Simulation summary

crystal, system, method, remark, result
the reaction TaCl5* + AlCl3* → AlCl4* + TaCl4* on Al-terminated Al3Ta(110), -, RPBE//rev-vdW-DF2, "close to its periodic image, so may depend on the cell's size; the barrier may be too low, as DFT didn't follow the whole path", E_a relative to separately adsorbed reactants 0.96 eV
amorphous InGaZnO4 with 6.9 OH per nm², "surface O atom (bonded to H and Ga, and to Ru of the adsorbate; donating an H bond to O; 0.4 Å below the adsorbate-free surface's top heavy atom) beside intact adsorbed RuO4, coverage 0.86 per nm²", HSE06 ΔSCF on r2SCAN+rVV10 geometries, "its lab check passed, but had no case like this; one small patch, and a learned potential made the glass; the surface is metastable, as it has a lower form; less sure, as electrons probably drifted into a level that the hole pulls down", O 1s core-electron binding energy (CEBE) from the adsorbate-free substrate's vacuum level on a scale anchored to one measured line 536.26 eV; E_B(O 1s) − E_B(substrate O 1s) 1.72 eV
CoCp(CO)2 adsorbed on bare Cu(111), associative (non-dissociative) adsorption at 1.14 nm⁻², r2SCAN+rVV10, -, surface preparation energy (distortion to the adsorption geometry) 0.10 eV; adsorbate strain energy (distortion/interaction analysis) 1.49 eV; interaction energy of the strained adsorbate and surface in the distortion/interaction analysis -2.90 eV; dispersion component of the adsorption energy from the nonlocal correlation functional -0.72 eV
"loss of one H atom from adsorbed AlH3I to the Al/Sc-terminated Al3Sc(111) surface, leaving AlH2I* and H*", -, r2SCAN+rVV10//rev-vdW-DF2, this method puts whole depositions too far uphill; a pose with a barely broken bond is lower, energy of reaction with all species adsorbed separately -0.70 eV